DFT results

Within B3LYP-D4/C-PCM, the third transition state in the aqueous cleavage of the Ta-O bond of TaO(OH)2-OTaO(OH)2 (a cluster model of Ta2O5) by HO2⁻ (keeping its O-O bond) (3 further explicit waters, etchant at 1 mol/L, a path on which the metal first binds the new group; at this point: H transfer) is found to have a Ta–O distance to the leaving group of 2.020 angstrom and an imaginary frequency magnitude of 555 cm⁻¹.
the second transition state of Ta-O bond rupture in the wet etching of Ta2O5 by aqueous HF2⁻ (cluster model TaO(OH)2-OTaO(OH)2) (2 further explicit waters, etchant at 1 mol/L, a path on which the metal first binds the new group; at this point: Ta-F forms) was studied in B3LYP-D4/C-PCM, where its Ta–O distance to the leaving group equals 1.993 angstrom, its imaginary frequency magnitude equals 61 cm⁻¹, its Ta···F distance for the bond being formed equals 3.174 angstrom and its angle between the forming bond and the leaving-group bond equals 78 degrees.
the first transition state (TS1) along the pathway by which HF breaks the Ta–O bond of TaO(OH)2-OTaO(OH)2 (a cluster representing Ta2O5) in water (2 further explicit waters, etchant at 1 mol/L, a path on which the metal first binds the new group; at this point: Ta-F forms and H transfer) was studied in B3LYP-D4/C-PCM, where its Ta–O distance to the leaving group equals 1.917 angstrom, its imaginary frequency magnitude equals 136 cm⁻¹, its Ta···F distance for the bond being formed equals 2.791 angstrom and its angle between the forming bond and the leaving-group bond equals 73 degrees.
the gas-phase ligand-exchange TS for Ta(CH3O)5 + Si2H6 → TaH(CH3O)4 + CH3OSiH2SiH3 (reaction path with spin multiplicity 1) was studied in ωB97X-D3(BJ), where its Ta-O distance (breaking bond) equals 2.11 angstrom, its Ta-O Mayer bond order (breaking bond) equals 0.49, its Si-H distance (breaking bond) equals 1.61 angstrom, its Si-H Mayer bond order (breaking bond) equals 0.56, its incipient Ta–H bond distance equals 2.01 angstrom and its Mayer bond order of the developing tantalum–hydrogen bond equals 0.35.
Within B3LYP-D4/C-PCM, the second intermediate in the aqueous cleavage of the Ta-O bond of TaO(OH)2-OTaO(OH)2 (a cluster model of Ta2O5) by HF2⁻ (no further explicit waters, etchant at 1 mol/L, a path on which the metal first binds the new group; at this point: with the bond whole and a new group other than water on the metal) is found to have a Ta–O distance to the leaving group of 2.019 angstrom.